First-principles data

1. reaction Rh(Me-amd)(CO)2* → Rh(CH3NC(CH3)NCH2)(CO)2* + H* on Rh(111) precovered with 10.2 H per nm², 1.57 nm² cell, Me-amd: N,N'-dimethylacetamidinate: harmonic transition-state theory on RPBE//rev-vdW-DF2 (remark: a ligand is bound by another atom than usual; may be too fast, as any rise to the separated fragments isn't counted) log10 of the rate constant of the forward reaction in s⁻¹ at 200 °C 10.6, log10 of the rate constant of the forward reaction in s⁻¹ at 300 °C 11.3, log10 of the rate constant of the forward reaction in s⁻¹ at 400 °C 11.8
2. *OCHC(C)CHO → *CHC(C)CHO + *O over Ir(100): harmonic transition-state theory on rev-vdW-DF2 (remark: this method missed its lab check on barriers) log10 of the rate constant of the forward reaction in s⁻¹ at 200 °C -1.3, log10 of the rate constant of the forward reaction in s⁻¹ at 300 °C 1.4, log10 of the rate constant of the forward reaction in s⁻¹ at 400 °C 3.2, log10(k$_{rev}$/s⁻¹) at 300 °C, per site at unit coverages 5.9
3. reaction Co(EtCp)2* → Co(EtCp)* + (EtCp)* on Co/Si-terminated CoSi2(110): harmonic transition-state theory on optB88-vdW//rev-vdW-DF2 (remark: the same calculation in rev-vdW-DF2 missed its lab check on barriers; DFT didn't follow the whole path) log10 of the rate constant of the forward reaction in s⁻¹ at 200 °C -6.4, log10 of the rate constant of the forward reaction in s⁻¹ at 300 °C -3.0, log10 of the rate constant of the forward reaction in s⁻¹ at 400 °C -0.6, log10(k$_{rev}$/s⁻¹) at 300 °C, per site at unit coverages -15.6, log10 γ at 300 °C, γ = reaction probability per gas-surface collision -6.4
4. reaction AlH2(Me-amd)* → AlH(Me-amd)* + H* on Al/Ru-terminated RuAl(110), Me-amd: N,N'-dimethylacetamidinate: harmonic transition-state theory on r²SCAN+rVV10//rev-vdW-DF2 (remark: the same calculation in rev-vdW-DF2 missed its lab check on barriers; the slab's lower magnetic state isn't used) log10 of the rate constant of the forward reaction in s⁻¹ at 200 °C 12.5, log10 of the rate constant of the forward reaction in s⁻¹ at 300 °C 12.6, log10 of the rate constant of the forward reaction in s⁻¹ at 400 °C 12.7, log10 γ at 300 °C, γ = reaction probability per gas-surface collision 0.0
5. decomposition of CoCl$_2$* to CoCl* + Cl* over Al/Co-terminated CoAl(110) in the presence of preadsorbed atomic hydrogen (6.6 atoms/nm²), slab area 0.91 × 10⁻¹⁴ cm² per cell: harmonic transition-state theory on optB88-vdW//rev-vdW-DF2 (remark: the same calculation in rev-vdW-DF2 missed its lab check on clean surfaces' barriers; the saddle is mainly another motion than the bond's breaking) log10 of the rate constant of the forward reaction in s⁻¹ at 200 °C 12.6, log10 of the rate constant of the forward reaction in s⁻¹ at 300 °C 12.6, log10 of the rate constant of the forward reaction in s⁻¹ at 400 °C 12.6, log10(k$_{rev}$/s⁻¹) at 300 °C, per site at unit coverages 8.3, log10 of the probability of reaction per impinging gas molecule at 300 °C, provided the layer does not block it 0.0
6. *RuH(PF$_3$)$_4$ → *Ru(PF$_3$)$_4$ + *H over Ru(0001): harmonic transition-state theory on RPBE//rev-vdW-DF2 (remark: a bond is so stretched that an adsorbate may be little more than its pieces) log10 of the rate constant of the forward reaction in s⁻¹ at 200 °C 11.5, log10 of the rate constant of the forward reaction in s⁻¹ at 300 °C 11.8, log10 of the rate constant of the forward reaction in s⁻¹ at 400 °C 12.0
7. the reaction AlCl3F* → AlCl2F* + Cl* on Al-terminated D023-ZrAl3(110): harmonic transition-state theory on r²SCAN+rVV10//rev-vdW-DF2 (remark: the same calculation in rev-vdW-DF2 missed its lab check on barriers; no saddle, as the path falls straight to the products) log10 of the rate constant of the forward reaction in s⁻¹ at 200 °C 13.0, log10 of the rate constant of the forward reaction in s⁻¹ at 300 °C 13.1, log10 of the rate constant of the forward reaction in s⁻¹ at 400 °C 13.1, log10(k$_{rev}$/s⁻¹) at 300 °C, per site at unit coverages 8.5
8. RhF$_6$* → RhF$_5$* + F* step on RhSi(011) with Si termination, MnP prototype, axes b < a < c, and 7.6 Cl per nm² preadsorbed, slab area 1.58 × 10⁻¹⁴ cm² per cell: harmonic transition-state theory on optB88-vdW//rev-vdW-DF2 (remark: the same calculation in rev-vdW-DF2 missed its lab check on clean surfaces' barriers; the layer rearranges into a higher form than its reference, and a lower one may exist; an adsorbed state may be short-lived; it may split as it lands; may be too fast, as any rise to the separated fragments isn't counted) log10 of the rate constant of the forward reaction in s⁻¹ at 200 °C 10.5, log10 of the rate constant of the forward reaction in s⁻¹ at 300 °C 10.9, log10 of the rate constant of the forward reaction in s⁻¹ at 400 °C 11.2